Q: What does RPBE give for B diffusion along the coincidence interface of Mo(001) with TiN(001) (matched at 8:9 surface cells, rotated by 45°, TiN strained by -0.7% and -0.7%) (remark: the same calculation in r2SCAN missed its lab check; an idealized interface)?
A: The segregation energy from the energetically most favorable site in bulk molybdenum (negative if exothermic) is -2.63 eV.

Q: What does RPBE give for W migration along a Σ3 [1-10](112) symmetric tilt boundary of bcc-Mo (remark: the same calculation in r2SCAN missed its lab check)?
A: The segregation energy from the energetically most favorable site in bulk molybdenum (negative if exothermic) is 0.00 eV.

Task: estimate the r2SCAN result for Cl diffusion along the coincidence interface of Mo(110) with Si-terminated 3C-SiC(111) (matched at 6:5 surface cells, rotated by 19.5°, SiC strained by 2.3% and 0.2%) (remark: this method missed its lab check; an idealized interface).
Answer: segregation energy from the energetically most favorable site in bulk molybdenum (negative if exothermic) -2.62 eV

Task: estimate the RPBE result for interphase-boundary diffusion of Si along coincidence-matched Mo(110)/Ta-terminated WC-prototype TaN(0001) (matched at 15:14 surface cells, rotated by 0.4°, TaN strained by 1.4% and -0.7%) (remark: the same calculation in r2SCAN missed its lab check; an idealized interface).
Answer: segregation energy from the energetically most favorable site in bulk molybdenum (negative if exothermic) -0.36 eV